Computed values

Formula & System & Theory & Remark & sum of the lowest formation energy and the long-range migration barrier, charge +1 [eV] \\
\hline
interstitial hydrogen in low-density amorphous InGaZnO$_{4}$ (5.24 g/cm³) & mean over samples, Fermi level at the conduction band minimum, against ½H2 & r2SCAN meta-GGA & a learned potential made the glass; the activation energy is too high, to judge by measurements & 0.10 \\
interstitial H in amorphous In2O3 (in cells of 150 atoms) & 150-atom sample no. 3, Fermi level at the conduction band minimum, against ½H2 & r2SCAN meta-GGA & a learned potential made the glass; the activation energy is too high, to judge by measurements on In-Ga-Zn oxides & -0.54 \\